Computed values

Compound & Symmetry & Case & Theory & Computed energy gap [eV] \\
\hline
C10H10Br4N2Pt & C2/m & - & optB88-vdW & 0.6 \\
TiSnSe2Te2 & P2/m & - & HSE06+D3(BJ) & 0.0 \\
ordered Ag$_{2}$CdSiSe$_{0.5}$S$_{0.5}$Te$_{3}$ & P1, No. 1 & - & HSE06 & 1.1 \\
CF$_{2}$OS & P2$_{1}$/c & -1.5% biaxial strain in the (010) plane & r²SCANh & 4.6 \\